* wurtzite-structure AlN containing 25 at.% beryllium and 25 at.% titanium relative to total cations, cell and ions relaxed to zero stress, single Al24Be12Ti12N48 SQS cell: DFT-LDA (remark: the same calculation in r2SCAN+rVV10 missed its lab check; linear only in small strains) kt² 25.2 %
* wz-Al0.67Sc0.33N with a cation-site Gd concentration of 2.08%, cell and ions relaxed to zero stress, single Al31Sc16GdN48 SQS cell: DFT (PBEsol) (remark: the same calculation in r2SCAN+rVV10 missed its lab check) kt² 24.3 %